First-principles data

| crystal | functional | remark | formation energy when neutral (W-rich, with Cu from fcc Cu) [eV] | formation energy when neutral (S-rich, with Cu from fcc Cu) [eV] |
|---|---|---|---|---|
| copper atom replacing sulfur in a free-standing 2H-WS<sub>2</sub> monolayer | rev-vdW-DF2 | a lower bound, as the guest's own compounds aren't counted; not checked against measurements | 2.61 | 3.86 |